{"compound": "clean Si(001)-2×1", "system": "reaction C2H2(g) → C2H2* (addition to dangling bonds; one C atom bonds to each site) at the two atoms of one dimer (bare Si and bare Si), 2.36 nm² cell", "method": "HSE06-D3(BJ)//r2SCAN+rVV10", "remark": "not checked against measurements; one of the step's bonds has already formed", "E_ads before reaction (negative = bound) [eV]": -0.74}